With EAM (force field), we obtain for Fe₂Ni₃ in Immm, No. 71 a cell volume per atom of 11 A^3/atom. With PBEsol, we obtain for HfNbVTiO₈ in Pmmm, No. 47 a cell volume per atom of 11 A^3/atom. Calculations on LaScSi in I4/mmm, No. 139 with PBE yield a cell volume per atom of 25 A^3/atom. Calculations on ZrV2N3 in P-3m1 with PBEsol yield a cell volume per atom of 10 A^3/atom.